Simulation summary

We ran HSE06 on r²SCAN geometries on an O atom (bonded to 2 In and 1 Ga at 1.86 to 2.16 Å) in InGaZnO4 in a low-density amorphous state at 4.75 g/cm³ (defect-free, quenched sample 8) (remark: such values missed their lab check; a learned potential made the glass) and found that its ¹⁷O C_Q is 5.06 MHz.